{"formula": "clean CoSi₂(111) surface with Si–Co–Si trilayer termination", "case": "surface Si atom (bonded to 2 Co, and to N of the adsorbate; 0.1 Å above the adsorbate-free surface's top heavy atom; one of 2 alike) beside adsorbed atomic N, areal coverage of 0.91 per square nanometer", "xc": "r2SCAN+rVV10", "remark": "a bond of the surface opens", "d_min(Si–Co) [Å]": 2.25, "maximum Si–Co bond length [Å]": 2.29, "substrate–adsorbate bond distance d(Si–N) [Å]": 1.79}